Simulation summary

Task: estimate the r²SCAN result for an H atom (neighbours In at 1.90 Å (which has 5 O), In at 1.93 Å (5 O); nearest O at 2.66 and 2.70 Å) at an O vacancy holding two H (charge 0; as two H on metals; the missing O was bonded to 2 In and 2 Zn; nearest metals In at 2.2 Å, In at 2.2 Å, Zn at 2.4 Å, Zn at 3.1 Å and Zn at 3.1 Å) in amorphous 2:1:3 indium-gallium-zinc oxide (remark: such values missed their lab check, which had only other elements; a learned potential made the glass).
Answer: ²H quadrupolar coupling constant (C_Q) 0.037 MHz and quadrupolar asymmetry parameter ηQ 0.74

Q: What does LAK on r2SCAN geometries give for an H atom (of a hydroxyl; nearest O at 0.974 and 2.00 Å; its O has Ga at 1.96 Å (which has 5 O), In at 2.18 Å (6 O), Zn at 2.33 Å (5 O)) at interstitial H (charge -1; as a hydroxyl; nearest metals Zn at 2.4 Å, Zn at 2.4 Å, Zn at 2.4 Å, Ga at 2.6 Å and In at 2.7 Å) in amorphous 5:1:6 indium-gallium-zinc oxide (remark: such values missed their lab check, which had only other elements; a learned potential made the glass; it may ionize in a larger cell; metals trap two of the electrons, and in HSE06 such forms are almost never as stable as charge +1; includes a lasting rearrangement of the glass)?
A: The ²H quadrupolar coupling constant (C_Q) is 0.262 MHz and the quadrupolar asymmetry parameter ηQ is 0.04.

Q: What does r²SCAN give for an H atom (neighbours Ga at 1.66 Å (which has 4 O), In at 2.15 Å (4 O); nearest O at 2.37 and 2.50 Å) at an O vacancy with one H 2.2 Å away (charge -1; as H on metal; the missing O was bonded to 2 Ga and 1 Zn; the metals nearest to the vacant site are Ga at 1.6 Å, Zn at 1.7 Å, Ga at 2.7 Å, Zn at 3.1 Å and Zn at 3.2 Å) in amorphous In-Ga-Zn oxide (In:Ga:Zn = 1:1:2) (remark: such values missed their lab check, which had only other elements; a learned potential made the glass; metals trap two of the electrons, and in HSE06 such forms are almost never as stable as charge +1; includes a lasting rearrangement of the glass)?
A: The ²H quadrupolar coupling constant (C_Q) is 0.048 MHz and the quadrupolar asymmetry parameter ηQ is 0.47.

Task: estimate the HSE06 on r2SCAN geometries result for an H atom (neighbours In at 1.81 Å (which has 4 O), Zn at 1.94 Å (3 O), Zn at 2.20 Å (4 O); nearest O at 2.57 and 2.64 Å) at an O vacancy holding two H (charge +2; as one H on metal and a hydroxyl; the missing O was bonded to 1 In and 3 Zn; nearest metals In at 1.9 Å, Zn at 2.2 Å, Zn at 2.2 Å, Zn at 2.3 Å and In at 3.3 Å) in indium zinc oxide (amorphous, 1 In per 3 Zn) (remark: such values missed their lab check, which had only other elements; a learned potential made the glass).
Answer: ²H quadrupolar coupling constant (C_Q) 0.045 MHz and quadrupolar asymmetry parameter ηQ 0.58

Task: estimate the r²SCAN result for an H atom (of a hydroxyl; nearest O at 0.991 and 1.76 Å; its O has Ga at 1.90 Å (which has 4 O), Zn at 2.19 Å (4 O), Zn at 2.41 Å (4 O)) at interstitial H (charge +1; as a hydroxyl; nearest metals Zn at 2.4 Å, Ga at 2.5 Å, Zn at 2.6 Å, Zn at 2.6 Å and Zn at 2.8 Å) in gallium zinc oxide (amorphous, 1 Ga per 5 Zn) (remark: such values missed their lab check, which had only other elements; a learned potential made the glass; includes a lasting rearrangement of the glass).
Answer: ²H quadrupolar coupling constant (C_Q) 0.220 MHz and quadrupolar asymmetry parameter ηQ 0.00

Task: estimate the HSE06 on r2SCAN geometries result for an H atom (neighbours In at 1.96 Å (which has 5 O), In at 2.00 Å (5 O); nearest O at 2.73 and 2.89 Å) at an O vacancy with one H 4.4 Å away (charge -1; as H on metal; the missing O was bonded to 3 In; the metals nearest to the vacant site are In at 1.5 Å, In at 2.2 Å, Ga at 2.5 Å, In at 2.7 Å and In at 3.5 Å) in amorphous 3:1:2 indium-gallium-zinc oxide (remark: such values missed their lab check, which had only other elements; a learned potential made the glass; it may ionize in a larger cell; metals trap two of the electrons, and in HSE06 such forms are almost never as stable as charge +1; includes a lasting rearrangement of the glass).
Answer: ²H quadrupolar coupling constant (C_Q) 0.054 MHz and quadrupolar asymmetry parameter ηQ 0.12

Q: What does r²SCAN give for an H atom (neighbours Ga at 1.62 Å (which has 5 O), In at 2.07 Å (5 O); nearest O at 2.32 and 2.38 Å) at interstitial H (charge -1; as H on metal; nearest metals Ga at 1.6 Å, In at 2.1 Å, Ga at 2.8 Å, Ga at 2.8 Å and Ga at 2.8 Å) in indium gallium oxide (amorphous, 1 In per 2 Ga) (remark: such values missed their lab check, which had only other elements; a learned potential made the glass; usually not the lowest form at this charge)?
A: The ²H quadrupolar coupling constant (C_Q) is 0.053 MHz and the quadrupolar asymmetry parameter ηQ is 0.49.

Task: estimate the LAK on r2SCAN geometries result for an H atom (neighbours Ga at 1.55 Å (which has 4 O), Ga at 1.73 Å (5 O); nearest O at 2.28 and 2.33 Å) at interstitial H (charge -1; as H on metal; nearest metals Ga at 1.5 Å, Ga at 1.7 Å, Ga at 2.9 Å, In at 3.0 Å and In at 3.3 Å) in indium gallium oxide (amorphous, 1 In per 1 Ga) (remark: such values missed their lab check, which had only other elements; a learned potential made the glass; usually not the lowest form at this charge).
Answer: ²H quadrupolar coupling constant (C_Q) 0.109 MHz and quadrupolar asymmetry parameter ηQ 0.16